Computed values

DFT (PBEsol) run on Nb3P [I-42m, No. 121] finished: DOS within ~0.4 eV of EF = 0.836 states/eV per atom
DFT (PBE) run on TiTa [Pmmn, No. 59] finished: DOS within ~0.4 eV of EF = 1.256 states/eV per atom
r2SCAN+rVV10 run on In4Sb2STe8 [C2/m, No. 12] (remark: doubtful) finished: DOS within ~0.4 eV of EF = 0.118 states/eV per atom
DFT (PBEsol) run on Zr3Mo2AlN6 [P3m1], +3% uniaxial strain along [0001], other dimensions held finished: DOS within ~0.4 eV of EF = 0.351 states/eV per atom, energy relative to the unstrained structure = 18.95 meV per atom, tension-positive uniaxial stress = 18.46 GPa